DFT results

| formula | space group | theory | ΔE_mix vs. Pna21 MgZnS2 and Pna21 MgZnSe2 [meV per atom] |
|---|---|---|---|
| MgZnSeS | Pna21 | revPBE0 | 1.087 |